Relaxed structures from a DFT study of these cases:
- the reaction Ga* + F* + Hacnac(g) → Ga(acnac)* + HF(g) (acnac = 4-iminopent-2-en-2-olate) at a top Ga atom (originally bonded to 5 F) on GaF3(01-12) at its fivefold site
- the reaction Ga(acnac)* + 2 F* → Ga vacancy + GaF2(acnac)(g) (acnac = 4-iminopent-2-en-2-olate) at a top Ga atom (originally bonded to 5 F) on GaF3(01-12) at its fivefold site
- the reaction Ga* + 3 F* → Ga vacancy + GaF3(g) at a top Ga atom (originally bonded to 5 F) on GaF3(01-12) at its fivefold site
- the reaction Ga* + 3 F* + Hacnac(g) → Ga vacancy + GaF2(acnac)(g) + HF(g) (acnac = 4-iminopent-2-en-2-olate) at a top Ga atom (originally bonded to 5 F) on GaF3(01-12) at its fivefold site
- the vacancy left by removing a top Ga atom (originally bonded to 5 F) and 3 F on GaF3(01-12) at its fivefold site
- the etch reaction GaF3(s) + Hacnac(g) → GaF2(acnac)(g) + HF(g) (acnac = 4-iminopent-2-en-2-olate) of bulk GaF3 (R-3c)
- a top Ga atom (originally bonded to 5 F) carrying 1 acnac (the surface has 1 F fewer; acnac = 4-iminopent-2-en-2-olate) on GaF3(01-12) at its fivefold site

They can include metastable forms and reference structures, such as a clean host or a free molecule. Learned potentials proposed many of the starting structures, and made any amorphous part.

A slab (C5F143Ga48H8NO), relaxed in r2SCAN+rVV10 with the first 56 atoms held:
206
Lattice="14.2072 0 0 0.9766 14.1736 0 0 0 30" pbc="T T F"
F 6.819 0.623 6
F 13.922 0.623 6
F 3.511 4.167 6.001
F 10.614 4.166 6
F 7.306 7.71 6
F 14.411 7.71 6
F 3.999 11.253 6
F 11.103 11.253 6
F 2.131 0.551 7.268
F 9.235 0.551 7.268
F 4.355 1.89 7.332
F 11.459 1.89 7.331
F 5.927 4.095 7.269
F 13.031 4.095 7.268
F 1.047 5.433 7.332
F 8.151 5.433 7.331
F 2.62 7.638 7.269
F 9.723 7.638 7.268
F 4.843 8.977 7.332
F 11.947 8.977 7.331
F 6.415 11.182 7.269
F 13.519 11.181 7.269
F 1.536 12.52 7.332
F 8.639 12.52 7.331
Ga 0.254 0.226 7.605
Ga 7.357 0.226 7.605
Ga 4.05 3.77 7.606
Ga 11.153 3.77 7.605
Ga 0.742 7.313 7.606
Ga 7.846 7.313 7.605
Ga 4.538 10.857 7.606
Ga 11.642 10.857 7.605
Ga 3.792 0.278 8.02
Ga 10.896 0.278 8.02
Ga 0.484 3.821 8.02
Ga 7.588 3.821 8.02
Ga 4.28 7.365 8.02
Ga 11.384 7.365 8.02
Ga 0.973 10.908 8.02
Ga 8.076 10.908 8.02
F 7.137 2.047 8.249
F 14.241 2.047 8.249
F 2.252 3.317 8.225
F 9.355 3.317 8.225
F 3.829 5.591 8.25
F 10.933 5.591 8.249
F 6.048 6.86 8.226
F 13.151 6.86 8.225
F 7.626 9.134 8.249
F 14.729 9.134 8.25
F 2.74 10.403 8.226
F 9.844 10.403 8.225
F 4.318 12.678 8.249
F 11.421 12.678 8.249
F 6.536 13.947 8.225
F 13.639 13.947 8.225
F 4.578 3.438 9.46
F 11.673 3.444 9.463
F 1.226 7.027 9.516
F 8.374 6.991 9.462
F 5.066 10.534 9.463
F 12.16 10.54 9.469
F 1.752 14.068 9.459
F 8.856 14.079 9.467
F 3.417 0.879 9.71
F 10.516 0.879 9.709
F 7.216 4.424 9.71
F 14.307 4.416 9.704
F 3.923 7.973 9.707
F 11.028 7.977 9.71
F 7.703 11.514 9.709
F 14.801 11.496 9.713
F 1.009 2.227 10.849
F 2.466 4.41 10.849
F 6.27 7.979 10.849
F 2.95 11.512 10.843
F 5.768 0.886 10.86
F 12.866 0.888 10.857
F 8.117 2.246 10.875
F 9.566 4.432 10.859
F 4.842 5.774 10.857
F 11.91 5.789 10.867
F 1.502 9.316 10.94
F 8.607 9.337 10.873
F 10.048 11.528 10.86
F 5.296 12.873 10.874
F 12.395 12.88 10.877
F 13.378 7.985 10.955
Ga 0.464 0.459 11.208
Ga 7.571 0.471 11.216
Ga 4.272 4.011 11.207
Ga 11.373 4.015 11.212
Ga 8.066 7.558 11.213
Ga 4.748 11.092 11.213
Ga 11.853 11.102 11.221
Ga 0.975 7.538 11.341
Ga 4.023 0.471 11.477
Ga 11.125 0.479 11.478
Ga 0.718 3.998 11.459
Ga 7.824 4.021 11.478
Ga 4.53 7.55 11.471
Ga 11.621 7.569 11.476
Ga 1.204 11.096 11.477
Ga 8.308 11.109 11.478
F 2.214 0.053 11.828
F 9.317 0.063 11.836
F 3.741 2.3 11.839
F 10.829 2.306 11.836
F 6.019 3.593 11.83
F 13.112 3.581 11.823
F 0.411 5.798 11.845
F 7.533 5.849 11.841
F 2.755 7.075 11.805
F 9.806 7.146 11.819
F 4.235 9.38 11.841
F 11.306 9.401 11.838
F 6.501 10.69 11.827
F 13.595 10.697 11.841
F 0.906 12.933 11.824
F 8.015 12.938 11.843
F 0.088 1.091 12.981
F 7.203 1.114 12.989
F 3.904 4.646 12.977
F 11.002 4.649 12.984
F 7.706 8.201 12.987
F 4.384 11.738 12.981
F 11.468 11.752 12.988
F 0.742 8.052 13.136
F 4.568 0.134 13.234
F 11.653 0.138 13.241
F 1.25 3.574 13.2
F 8.365 3.68 13.237
F 5.115 7.202 13.214
F 12.089 7.215 13.232
F 1.775 10.829 13.217
F 8.843 10.77 13.24
F 1.585 5.871 14.345
F 2.477 1.034 14.431
F 3.04 8.113 14.422
F 6.751 11.673 14.449
F 13.841 11.725 14.443
F 9.574 1.032 14.493
F 4.878 2.441 14.479
F 11.951 2.443 14.453
F 13.381 4.545 14.491
F 6.282 4.578 14.45
F 8.655 5.992 14.479
F 10.064 8.133 14.516
F 5.371 9.536 14.475
F 12.413 9.553 14.492
F 2.043 13.075 14.51
F 9.128 13.083 14.478
Ga 0.677 0.692 14.663
Ga 7.765 0.705 14.678
Ga 4.48 4.241 14.662
Ga 11.564 4.241 14.671
Ga 8.264 7.792 14.677
Ga 4.948 11.327 14.668
Ga 12.052 11.352 14.673
Ga 1.01 4.2 15.019
Ga 1.273 7.648 14.986
Ga 4.272 0.681 15.085
Ga 11.383 0.687 15.095
Ga 8.076 4.228 15.089
Ga 4.781 7.767 15.056
Ga 11.882 7.769 15.086
Ga 1.434 11.293 15.072
Ga 8.548 11.319 15.092
F 13.66 7.233 15.24
F 0.906 9.517 15.277
F 6.125 0.253 15.384
F 13.24 0.257 15.375
F 0.527 2.365 15.443
F 7.61 2.379 15.439
F 2.849 3.742 15.351
F 9.923 3.773 15.375
F 4.326 5.911 15.436
F 11.381 5.903 15.438
F 6.627 7.33 15.378
F 8.093 9.469 15.439
F 3.316 10.863 15.378
F 10.406 10.908 15.388
F 4.791 13.005 15.429
F 11.889 13.025 15.457
F 3.896 1.239 16.693
F 11.094 1.297 16.706
O 0.841 4.829 16.709
F 7.735 4.784 16.706
F 4.484 8.338 16.699
F 11.59 8.278 16.735
F 1.118 11.825 16.708
F 8.182 11.885 16.7
H 12.742 3.655 16.896
N 1.759 7.543 16.857
H 2.576 8.131 17.023
C 14.059 5.269 17.444
C 12.944 4.317 17.746
C 1.024 7.391 17.935
H 12.034 4.827 18.056
C 14.131 6.493 18.051
H 13.25 3.633 18.544
H 13.388 6.725 18.802
C 1.346 8.238 19.126
H 2.378 8.585 19.098
H 0.7 9.122 19.095
H 1.154 7.714 20.06

A slab (C5F143Ga48H8NO), relaxed in r2SCAN+rVV10 with the first 56 atoms held:
206
Lattice="14.2072 0 0 0.9766 14.1736 0 0 0 30" pbc="T T F"
F 6.819 0.623 6
F 13.922 0.623 6
F 3.511 4.167 6.001
F 10.614 4.166 6
F 7.306 7.71 6
F 14.411 7.71 6
F 3.999 11.253 6
F 11.103 11.253 6
F 2.131 0.551 7.268
F 9.235 0.551 7.268
F 4.355 1.89 7.332
F 11.459 1.89 7.331
F 5.927 4.095 7.269
F 13.031 4.095 7.268
F 1.047 5.433 7.332
F 8.151 5.433 7.331
F 2.62 7.638 7.269
F 9.723 7.638 7.268
F 4.843 8.977 7.332
F 11.947 8.977 7.331
F 6.415 11.182 7.269
F 13.519 11.181 7.269
F 1.536 12.52 7.332
F 8.639 12.52 7.331
Ga 0.254 0.226 7.605
Ga 7.357 0.226 7.605
Ga 4.05 3.77 7.606
Ga 11.153 3.77 7.605
Ga 0.742 7.313 7.606
Ga 7.846 7.313 7.605
Ga 4.538 10.857 7.606
Ga 11.642 10.857 7.605
Ga 3.792 0.278 8.02
Ga 10.896 0.278 8.02
Ga 0.484 3.821 8.02
Ga 7.588 3.821 8.02
Ga 4.28 7.365 8.02
Ga 11.384 7.365 8.02
Ga 0.973 10.908 8.02
Ga 8.076 10.908 8.02
F 7.137 2.047 8.249
F 14.241 2.047 8.249
F 2.252 3.317 8.225
F 9.355 3.317 8.225
F 3.829 5.591 8.25
F 10.933 5.591 8.249
F 6.048 6.86 8.226
F 13.151 6.86 8.225
F 7.626 9.134 8.249
F 14.729 9.134 8.25
F 2.74 10.403 8.226
F 9.844 10.403 8.225
F 4.318 12.678 8.249
F 11.421 12.678 8.249
F 6.536 13.947 8.225
F 13.639 13.947 8.225
F 4.578 3.439 9.461
F 11.671 3.445 9.464
F 1.234 7.018 9.497
F 8.379 6.987 9.459
F 5.069 10.534 9.457
F 12.16 10.537 9.468
F 1.751 14.071 9.462
F 8.855 14.077 9.467
F 3.418 0.879 9.71
F 10.518 0.876 9.711
F 7.217 4.421 9.711
F 14.313 4.414 9.707
F 3.933 7.962 9.715
F 11.028 7.969 9.713
F 7.703 11.516 9.709
F 14.798 11.499 9.712
F 2.466 4.414 10.849
F 2.947 11.515 10.839
F 5.769 0.882 10.863
F 12.867 0.886 10.857
F 1.012 2.231 10.857
F 8.115 2.241 10.879
F 9.566 4.426 10.863
F 4.839 5.774 10.867
F 11.912 5.786 10.876
F 6.27 7.974 10.854
F 13.374 7.984 10.931
F 1.502 9.322 10.922
F 8.61 9.337 10.861
F 10.049 11.522 10.861
F 5.297 12.873 10.87
F 12.396 12.875 10.88
Ga 0.466 0.463 11.212
Ga 7.572 0.465 11.218
Ga 4.27 4.013 11.208
Ga 11.373 4.01 11.216
Ga 8.068 7.556 11.205
Ga 4.747 11.093 11.203
Ga 11.854 11.097 11.221
Ga 0.972 7.542 11.3
Ga 4.023 0.471 11.478
Ga 11.127 0.475 11.481
Ga 0.721 4.003 11.47
Ga 7.822 4.017 11.48
Ga 4.532 7.549 11.498
Ga 11.624 7.563 11.484
Ga 1.204 11.1 11.477
Ga 8.307 11.103 11.476
F 2.215 0.053 11.829
F 9.318 0.055 11.834
F 3.742 2.3 11.838
F 10.832 2.301 11.841
F 6.016 3.593 11.832
F 13.113 3.579 11.82
F 0.409 5.812 11.835
F 7.54 5.846 11.841
F 2.737 7.081 11.793
F 9.811 7.146 11.825
F 4.234 9.388 11.832
F 11.312 9.394 11.843
F 6.499 10.691 11.826
F 13.597 10.694 11.84
F 0.907 12.935 11.826
F 8.021 12.931 11.848
F 0.089 1.097 12.983
F 7.199 1.097 12.995
F 3.899 4.648 12.98
F 10.997 4.643 12.988
F 7.722 8.214 12.968
F 4.369 11.749 12.967
F 11.464 11.743 12.989
F 0.695 8.101 13.09
F 4.562 0.131 13.237
F 11.659 0.134 13.243
F 1.263 3.605 13.211
F 8.353 3.66 13.238
F 5.096 7.208 13.235
F 12.12 7.212 13.245
F 1.763 10.826 13.224
F 8.844 10.767 13.241
F 3.065 8.22 14.241
F 1.582 5.908 14.335
F 2.475 1.033 14.445
F 13.38 4.552 14.428
F 8.659 5.964 14.443
F 6.753 11.676 14.429
F 9.569 1.022 14.455
F 4.858 2.44 14.48
F 11.951 2.438 14.488
F 6.273 4.56 14.469
F 10.068 8.094 14.541
F 5.359 9.546 14.494
F 12.414 9.542 14.481
F 13.837 11.708 14.451
F 2.033 13.091 14.506
F 9.122 13.07 14.545
Ga 8.258 7.758 14.649
Ga 4.944 11.338 14.644
Ga 0.667 0.716 14.674
Ga 7.768 0.704 14.684
Ga 4.47 4.244 14.662
Ga 11.58 4.241 14.673
Ga 12.043 11.335 14.673
Ga 1.298 7.717 14.862
Ga 0.992 4.241 15.042
Ga 4.267 0.683 15.088
Ga 11.373 0.677 15.098
Ga 8.081 4.22 15.09
Ga 4.652 7.788 15.133
Ga 11.911 7.753 15.1
Ga 1.433 11.319 15.078
Ga 8.536 11.293 15.092
F 6.61 7.314 15.314
F 13.727 7.284 15.317
F 0.928 9.526 15.325
F 6.124 0.257 15.387
F 13.231 0.262 15.383
F 0.527 2.386 15.433
F 2.844 3.784 15.381
F 9.932 3.784 15.371
F 4.317 5.923 15.437
F 8.077 9.433 15.432
F 3.314 10.878 15.381
F 10.393 10.888 15.39
F 4.799 13.001 15.433
F 11.88 13.004 15.448
F 7.622 2.375 15.455
F 11.426 5.898 15.46
O 2.271 7.479 16.442
F 3.911 1.225 16.707
F 11.009 1.228 16.71
F 0.624 4.779 16.666
F 7.74 4.809 16.697
F 11.624 8.312 16.732
F 8.108 11.759 16.722
F 1.12 11.856 16.713
N 4.898 8.462 16.904
H 5.862 8.775 16.94
C 2.003 7.801 17.668
H 14.163 8.364 17.656
H 14.456 6.653 17.927
C 4.329 8.59 18.099
C 0.613 7.654 18.168
C 3.019 8.274 18.479
H 6.027 9.749 18.768
H 0.55 7.836 19.237
C 5.22 9.14 19.177
H 2.765 8.482 19.508
H 5.669 8.306 19.724
H 4.653 9.735 19.889

A slab (C5F143Ga48H8NO), relaxed in r2SCAN+rVV10 with the first 56 atoms held:
206
Lattice="14.2072 0 0 0.9766 14.1736 0 0 0 30" pbc="T T F"
F 6.819 0.623 6
F 13.922 0.623 6
F 3.511 4.167 6.001
F 10.614 4.166 6
F 7.306 7.71 6
F 14.411 7.71 6
F 3.999 11.253 6
F 11.103 11.253 6
F 2.131 0.551 7.268
F 9.235 0.551 7.268
F 4.355 1.89 7.332
F 11.459 1.89 7.331
F 5.927 4.095 7.269
F 13.031 4.095 7.268
F 1.047 5.433 7.332
F 8.151 5.433 7.331
F 2.62 7.638 7.269
F 9.723 7.638 7.268
F 4.843 8.977 7.332
F 11.947 8.977 7.331
F 6.415 11.182 7.269
F 13.519 11.181 7.269
F 1.536 12.52 7.332
F 8.639 12.52 7.331
Ga 0.254 0.226 7.605
Ga 7.357 0.226 7.605
Ga 4.05 3.77 7.606
Ga 11.153 3.77 7.605
Ga 0.742 7.313 7.606
Ga 7.846 7.313 7.605
Ga 4.538 10.857 7.606
Ga 11.642 10.857 7.605
Ga 3.792 0.278 8.02
Ga 10.896 0.278 8.02
Ga 0.484 3.821 8.02
Ga 7.588 3.821 8.02
Ga 4.28 7.365 8.02
Ga 11.384 7.365 8.02
Ga 0.973 10.908 8.02
Ga 8.076 10.908 8.02
F 7.137 2.047 8.249
F 14.241 2.047 8.249
F 2.252 3.317 8.225
F 9.355 3.317 8.225
F 3.829 5.591 8.25
F 10.933 5.591 8.249
F 6.048 6.86 8.226
F 13.151 6.86 8.225
F 7.626 9.134 8.249
F 14.729 9.134 8.25
F 2.74 10.403 8.226
F 9.844 10.403 8.225
F 4.318 12.678 8.249
F 11.421 12.678 8.249
F 6.536 13.947 8.225
F 13.639 13.947 8.225
F 4.578 3.438 9.46
F 11.673 3.443 9.463
F 1.226 7.027 9.517
F 8.374 6.99 9.461
F 5.066 10.535 9.463
F 12.16 10.539 9.468
F 1.752 14.068 9.46
F 8.856 14.079 9.467
F 3.417 0.879 9.71
F 10.516 0.879 9.709
F 7.216 4.424 9.71
F 14.307 4.416 9.704
F 3.921 7.972 9.707
F 11.028 7.977 9.709
F 7.702 11.514 9.709
F 14.802 11.496 9.713
F 1.01 2.228 10.85
F 2.466 4.41 10.85
F 6.268 7.978 10.846
F 2.951 11.513 10.844
F 5.769 0.886 10.861
F 12.867 0.889 10.857
F 8.117 2.246 10.876
F 9.565 4.431 10.859
F 4.84 5.774 10.857
F 11.909 5.789 10.866
F 1.502 9.317 10.941
F 8.606 9.337 10.871
F 10.048 11.528 10.859
F 5.296 12.873 10.875
F 12.395 12.88 10.876
F 13.378 7.986 10.954
Ga 0.465 0.46 11.208
Ga 7.572 0.47 11.217
Ga 4.271 4.01 11.207
Ga 11.372 4.015 11.212
Ga 8.065 7.558 11.211
Ga 4.748 11.092 11.214
Ga 11.853 11.102 11.22
Ga 0.974 7.54 11.342
Ga 4.024 0.471 11.477
Ga 11.126 0.478 11.478
Ga 0.718 3.999 11.459
Ga 7.824 4.021 11.478
Ga 4.529 7.55 11.47
Ga 11.62 7.569 11.476
Ga 1.204 11.097 11.478
Ga 8.308 11.108 11.478
F 2.215 0.054 11.829
F 9.317 0.062 11.837
F 3.741 2.3 11.839
F 10.83 2.305 11.836
F 6.018 3.592 11.83
F 13.112 3.582 11.823
F 0.411 5.799 11.845
F 7.533 5.848 11.841
F 2.753 7.076 11.806
F 9.805 7.145 11.817
F 4.235 9.38 11.841
F 11.306 9.401 11.838
F 6.501 10.69 11.827
F 13.596 10.697 11.841
F 0.906 12.934 11.824
F 8.016 12.938 11.843
F 0.09 1.092 12.982
F 7.205 1.112 12.99
F 3.903 4.645 12.977
F 11.001 4.647 12.984
F 7.7 8.2 12.984
F 4.387 11.739 12.982
F 11.468 11.754 12.986
F 0.739 8.055 13.137
F 4.569 0.134 13.235
F 11.654 0.138 13.241
F 1.249 3.577 13.202
F 8.365 3.679 13.237
F 5.113 7.201 13.213
F 12.094 7.213 13.229
F 1.777 10.83 13.217
F 8.841 10.77 13.239
F 1.58 5.875 14.349
F 2.48 1.036 14.435
F 6.282 4.578 14.446
F 3.038 8.113 14.422
F 13.844 11.727 14.437
F 9.575 1.031 14.495
F 4.879 2.44 14.48
F 11.951 2.444 14.457
F 13.38 4.549 14.494
F 8.654 5.99 14.48
F 10.061 8.133 14.485
F 5.371 9.536 14.476
F 12.417 9.554 14.487
F 6.754 11.67 14.46
F 2.047 13.077 14.508
F 9.129 13.08 14.481
Ga 0.679 0.694 14.663
Ga 7.767 0.703 14.679
Ga 4.481 4.241 14.662
Ga 11.562 4.243 14.673
Ga 8.264 7.791 14.672
Ga 4.949 11.327 14.67
Ga 12.056 11.353 14.669
Ga 1.009 4.202 15.021
Ga 1.268 7.653 14.987
Ga 4.275 0.681 15.086
Ga 11.386 0.686 15.096
Ga 8.075 4.227 15.089
Ga 4.779 7.767 15.055
Ga 11.873 7.775 15.08
Ga 1.436 11.297 15.072
Ga 8.553 11.314 15.094
F 13.653 7.246 15.248
F 0.909 9.521 15.279
F 6.128 0.249 15.386
F 13.242 0.258 15.375
F 0.527 2.367 15.443
F 7.61 2.378 15.439
F 2.849 3.744 15.35
F 9.922 3.774 15.378
F 4.327 5.91 15.436
F 11.377 5.907 15.433
F 6.627 7.33 15.375
F 8.098 9.464 15.439
F 3.316 10.866 15.381
F 10.411 10.905 15.381
F 4.794 13.005 15.432
F 11.892 13.023 15.457
F 3.903 1.237 16.696
F 11.096 1.29 16.709
O 0.84 4.826 16.713
F 7.726 4.783 16.704
F 4.483 8.338 16.698
F 11.546 8.29 16.72
F 1.115 11.836 16.705
F 8.203 11.866 16.71
H 12.76 3.64 16.895
N 1.76 7.546 16.858
H 2.582 8.128 17.023
C 14.055 5.273 17.441
C 12.928 4.329 17.731
C 1.032 7.386 17.938
H 12.008 4.851 17.99
C 14.132 6.496 18.049
H 13.2 3.674 18.564
H 13.386 6.733 18.797
C 1.366 8.212 19.141
H 2.347 8.676 19.051
H 0.621 9.01 19.218
H 1.313 7.624 20.057

A slab (C5F143Ga48H8NO), relaxed in r2SCAN+rVV10 with the first 56 atoms held:
206
Lattice="14.2072 0 0 0.9766 14.1736 0 0 0 30" pbc="T T F"
F 6.819 0.623 6
F 13.922 0.623 6
F 3.511 4.167 6.001
F 10.614 4.166 6
F 7.306 7.71 6
F 14.411 7.71 6
F 3.999 11.253 6
F 11.103 11.253 6
F 2.131 0.551 7.268
F 9.235 0.551 7.268
F 4.355 1.89 7.332
F 11.459 1.89 7.331
F 5.927 4.095 7.269
F 13.031 4.095 7.268
F 1.047 5.433 7.332
F 8.151 5.433 7.331
F 2.62 7.638 7.269
F 9.723 7.638 7.268
F 4.843 8.977 7.332
F 11.947 8.977 7.331
F 6.415 11.182 7.269
F 13.519 11.181 7.269
F 1.536 12.52 7.332
F 8.639 12.52 7.331
Ga 0.254 0.226 7.605
Ga 7.357 0.226 7.605
Ga 4.05 3.77 7.606
Ga 11.153 3.77 7.605
Ga 0.742 7.313 7.606
Ga 7.846 7.313 7.605
Ga 4.538 10.857 7.606
Ga 11.642 10.857 7.605
Ga 3.792 0.278 8.02
Ga 10.896 0.278 8.02
Ga 0.484 3.821 8.02
Ga 7.588 3.821 8.02
Ga 4.28 7.365 8.02
Ga 11.384 7.365 8.02
Ga 0.973 10.908 8.02
Ga 8.076 10.908 8.02
F 7.137 2.047 8.249
F 14.241 2.047 8.249
F 2.252 3.317 8.225
F 9.355 3.317 8.225
F 3.829 5.591 8.25
F 10.933 5.591 8.249
F 6.048 6.86 8.226
F 13.151 6.86 8.225
F 7.626 9.134 8.249
F 14.729 9.134 8.25
F 2.74 10.403 8.226
F 9.844 10.403 8.225
F 4.318 12.678 8.249
F 11.421 12.678 8.249
F 6.536 13.947 8.225
F 13.639 13.947 8.225
F 4.578 3.438 9.46
F 11.672 3.444 9.463
F 1.225 7.03 9.52
F 8.377 6.988 9.46
F 5.068 10.531 9.459
F 12.16 10.537 9.467
F 1.754 14.07 9.459
F 8.854 14.077 9.467
F 3.418 0.879 9.71
F 10.515 0.878 9.71
F 7.216 4.423 9.71
F 14.314 4.417 9.707
F 3.921 7.973 9.707
F 11.035 7.971 9.714
F 7.7 11.515 9.708
F 14.796 11.499 9.71
F 2.467 4.414 10.848
F 6.272 7.978 10.844
F 2.948 11.512 10.841
F 5.768 0.883 10.864
F 12.866 0.888 10.852
F 1.014 2.232 10.852
F 8.116 2.242 10.876
F 9.565 4.428 10.86
F 4.84 5.775 10.86
F 11.913 5.788 10.873
F 1.501 9.319 10.936
F 8.609 9.335 10.867
F 10.047 11.526 10.853
F 5.298 12.873 10.867
F 12.393 12.877 10.877
F 13.382 7.987 10.969
Ga 0.465 0.465 11.207
Ga 7.572 0.467 11.217
Ga 4.27 4.01 11.207
Ga 11.373 4.013 11.214
Ga 8.068 7.555 11.209
Ga 4.748 11.093 11.204
Ga 11.85 11.099 11.218
Ga 0.978 7.543 11.346
Ga 4.023 0.469 11.479
Ga 11.127 0.476 11.479
Ga 0.721 4.003 11.468
Ga 7.823 4.018 11.477
Ga 4.533 7.552 11.468
Ga 11.623 7.565 11.486
Ga 1.199 11.1 11.471
Ga 8.308 11.105 11.474
F 2.213 0.054 11.829
F 9.317 0.059 11.835
F 3.741 2.298 11.839
F 10.832 2.303 11.839
F 6.016 3.592 11.828
F 13.115 3.58 11.819
F 7.533 5.847 11.839
F 2.757 7.081 11.812
F 9.807 7.143 11.822
F 4.239 9.383 11.841
F 11.304 9.397 11.839
F 6.501 10.685 11.821
F 13.591 10.697 11.837
F 0.903 12.937 11.818
F 8.018 12.933 11.846
F 0.42 5.806 11.857
F 0.088 1.107 12.974
F 7.201 1.103 12.992
F 3.897 4.64 12.977
F 10.996 4.64 12.985
F 7.708 8.2 12.981
F 4.39 11.747 12.967
F 11.46 11.747 12.985
F 0.757 8.071 13.149
F 4.56 0.129 13.239
F 11.656 0.136 13.242
F 1.265 3.602 13.211
F 8.357 3.669 13.235
F 5.119 7.209 13.211
F 12.099 7.207 13.241
F 1.748 10.817 13.211
F 8.85 10.765 13.233
F 13.375 4.544 14.44
F 1.577 5.892 14.424
F 3.061 8.165 14.4
F 6.763 11.683 14.408
F 2.478 1.032 14.453
F 9.573 1.027 14.474
F 4.858 2.432 14.485
F 11.947 2.437 14.494
F 6.271 4.555 14.452
F 8.652 5.978 14.459
F 10.069 8.114 14.517
F 5.376 9.54 14.508
F 12.412 9.546 14.48
F 13.834 11.716 14.45
F 2.034 13.089 14.451
F 9.132 13.074 14.513
Ga 0.669 0.703 14.658
Ga 7.77 0.703 14.68
Ga 4.464 4.231 14.663
Ga 11.57 4.24 14.673
Ga 8.271 7.775 14.665
Ga 4.965 11.344 14.65
Ga 12.04 11.336 14.668
Ga 0.981 4.21 15.043
Ga 1.314 7.717 14.991
Ga 4.271 0.678 15.094
Ga 11.379 0.674 15.101
Ga 8.074 4.221 15.087
Ga 4.78 7.756 15.056
Ga 11.897 7.757 15.099
Ga 1.428 11.33 15.059
Ga 8.545 11.305 15.084
F 13.683 7.269 15.277
F 0.93 9.547 15.337
F 3.304 10.893 15.294
F 6.129 0.249 15.382
F 13.237 0.248 15.37
F 0.519 2.367 15.43
F 7.614 2.374 15.447
F 2.836 3.768 15.391
F 9.921 3.777 15.369
F 4.323 5.91 15.408
F 6.628 7.315 15.363
F 8.082 9.452 15.423
F 10.393 10.89 15.39
F 4.803 13 15.444
F 11.877 13.003 15.446
F 11.401 5.894 15.456
F 3.917 1.21 16.716
F 11.044 1.21 16.725
F 0.579 4.698 16.693
F 7.721 4.798 16.694
F 11.583 8.306 16.73
F 8.116 11.812 16.699
F 1.165 11.921 16.688
O 4.468 8.17 16.791
N 1.61 7.293 16.86
H 5.62 10.447 16.912
H 1.061 6.457 17.069
C 3.935 9.199 17.407
C 4.862 10.342 17.7
C 1.794 8.058 17.905
C 2.674 9.181 17.933
H 4.333 11.281 17.857
H 2.412 9.988 18.608
H 5.451 10.122 18.596
H 0.616 6.746 19.134
C 1.029 7.754 19.154
H 14.398 8.456 19.211
H 1.639 7.895 20.045
